We ran r2SCAN on Zn4PtPdY6 (No. 47) (2 + 2 superlattice) and found that its density of states within about 0.4 eV of the Fermi level is 0.612 states/eV per atom.
When Zn3CoMg2 (No. 166) is calculated with PBEsol, the density of states within about 0.4 eV of the Fermi level is 0.469 states/eV per atom.
We ran HSE03 on Pt8CeLa (No. 123) (1 + 1 superlattice) and found that its density of states within about 0.4 eV of the Fermi level is 0.828 states/eV per atom.
When Cu2GeSTe2 (No. 44) is calculated with LDA, the density of states within about 0.4 eV of the Fermi level is 0.326 states/eV per atom.
When Y2Hf4C3N3 (P2/c) (2 + 2 superlattice) is calculated with HSE06, the density of states within about 0.4 eV of the Fermi level is 0.113 states/eV per atom.
When Al3Ni2CoPtRu (No. 160) (2 + 2 superlattice) is calculated with PBEsol, the density of states within about 0.4 eV of the Fermi level is 0.843 states/eV per atom, the spin polarisation near the Fermi level is -39.16 % and the largest spin moment on one atom is 1.560 μB.
When TiNbC (P-3m1) (2 + 2 superlattice) is calculated with r2SCAN+SOC, the density of states within about 0.4 eV of the Fermi level is 0.733 states/eV per atom.
When PtPdB (No. 31) (1 + 1 superlattice) is calculated with LDA+SOC, the density of states within about 0.4 eV of the Fermi level is 0.284 states/eV per atom.
When V6TiHf (No. 99) (1 + 1 superlattice) is calculated with PBEsol, the density of states within about 0.4 eV of the Fermi level is 1.580 states/eV per atom and the highest zone-centre vibration of the computed cell is 266.9 cm⁻¹.
We ran BLYP on Ni3Ir3ZrHf (No. 25) (1 + 1 superlattice) and found that its density of states within about 0.4 eV of the Fermi level is 0.811 states/eV per atom.
We ran HSE06 on CoTeS (No. 31) and found that its density of states within about 0.4 eV of the Fermi level is 0.172 states/eV per atom, its spin polarisation near the Fermi level is 99.74 % and its largest spin moment on one atom is 1.356 μB.
When NiCoWMo (No. 129) (1 + 1 superlattice) is calculated with PBEsol, the density of states within about 0.4 eV of the Fermi level is 0.872 states/eV per atom, the spin polarisation near the Fermi level is 3.21 %, the largest spin moment on one atom is 0.395 μB, the magnetocrystalline anisotropy (positive for an easy axis) is -0.003 meV/atom, the magnetocrystalline anisotropy per volume (positive for an easy axis) is -0.039 MJ/m³ and the orbital moment of the most magnetic element is 0.028 μB.
When PtNiTa (No. 38) (1 + 1 superlattice) is calculated with PBEsol, the density of states within about 0.4 eV of the Fermi level is 0.504 states/eV per atom.
We ran r2SCAN on AgCuRh2Zr8 (No. 47) (1 + 1 superlattice) and found that its density of states within about 0.4 eV of the Fermi level is 0.614 states/eV per atom.
When Sn2Ta3Zr (No. 42) is calculated with PBEsol, the density of states within about 0.4 eV of the Fermi level is 0.682 states/eV per atom.
We ran PBEsol on AuCu2Pt2Ba (No. 66) and found that its density of states within about 0.4 eV of the Fermi level is 0.438 states/eV per atom.
We ran LDA on MoNbN (No. 129) and found that its density of states within about 0.4 eV of the Fermi level is 0.319 states/eV per atom.
We ran r2SCAN on Ag2TiHf (No. 99) (1 + 1 superlattice) (remark: doubtful: the average over energy may be far from the value at the Fermi level itself, and can even change the other way) and found that its density of states within about 0.4 eV of the Fermi level is 0.464 states/eV per atom.
We ran mBEEF on Ir6NbTa (No. 187) (1 + 1 superlattice) and found that its density of states within about 0.4 eV of the Fermi level is 0.353 states/eV per atom.
When GaZnPO (No. 26) is calculated with WC, the density of states within about 0.4 eV of the Fermi level is 0.130 states/eV per atom.
We ran PBEsol on PtPdZrSiGe (No. 21) (1 + 1 superlattice) and found that its density of states within about 0.4 eV of the Fermi level is 0.563 states/eV per atom.
When A15 AuTa3 (No. 223) is calculated with HISS, the density of states within about 0.4 eV of the Fermi level is 0.808 states/eV per atom.
When Sr2RuNbO6 (Fm-3m) is calculated with SCAN, the density of states within about 0.4 eV of the Fermi level is 0.410 states/eV per atom and the largest spin moment on one atom is 0.000 μB.
When CdMgGe2P4 (No. 160) (2 + 2 superlattice) is calculated with AM05, the density of states within about 0.4 eV of the Fermi level is 0.220 states/eV per atom.
When Ba2Au2GaSn (P21/c) (2 + 2 superlattice) is calculated with vdW-DF-cx, the density of states within about 0.4 eV of the Fermi level is 0.609 states/eV per atom.
We ran r2SCAN on hcp Ta and found that its density of states within about 0.4 eV of the Fermi level is 1.266 states/eV per atom.
When PtNiPd2Si2 (No. 115) (1 + 1 superlattice) is calculated with r2SCAN+rVV10, the density of states within about 0.4 eV of the Fermi level is 0.189 states/eV per atom.
When ZrHfN2 (No. 194) is calculated with HSE06, the density of states within about 0.4 eV of the Fermi level is 0.070 states/eV per atom.
When PdTeSe (No. 164) (2 + 2 superlattice) is calculated with r2SCAN+D3(BJ), the density of states within about 0.4 eV of the Fermi level is 0.423 states/eV per atom.
We ran r2SCAN on FeRuSi4 (P4/mmm) (1 + 1 superlattice) and found that its density of states within about 0.4 eV of the Fermi level is 0.336 states/eV per atom.
We ran PBEsol on U2AsPS2 (No. 129) (1 + 1 superlattice) and found that its density of states within about 0.4 eV of the Fermi level is 1.584 states/eV per atom, its spin polarisation near the Fermi level is 64.56 % and its largest spin moment on one atom is 1.776 μB.
When Ru3WTa4 (No. 123) is calculated with HSE06, the density of states within about 0.4 eV of the Fermi level is 0.642 states/eV per atom and the highest zone-centre vibration of the computed cell is 219.3 cm⁻¹.